{"compound": "In2GeS4", "space_group": "Pnma", "system": "Ge-on-In antisite defect, Wyckoff 4c, x = 0.12, y = 0.25, z = 0.64, in the chemical potential limit that most favors the defect", "method": "r²SCAN with HSE06 band edges", "remark": "further charges may be stable", "energy of defect formation with the Fermi level at the gap centre [eV]": 0.53}
{"compound": "K8Na3Tl13", "space_group": "R-3m", "system": "(0001) surface, ending in 3 Na over 3 Tl", "method": "DFT-r2SCAN", "work function Φ [eV]": 2.32}
{"compound": "TiVGeC", "space_group": "P6_3/mmc", "system": "random-alloy phase", "method": "DFT-r2SCAN", "formation enthalpy [eV/atom]": -0.70}
{"compound": "intermetallic V2Pd3", "space_group": "I4/mmm", "system": "(1 0 3) face, terminated by a half-occupied layer of Pd over V, Pd and Pd", "method": "DFT-r2SCAN", "atom-projected moment m of the V atoms closest to the surface [Bohr magnetons]": 2.17}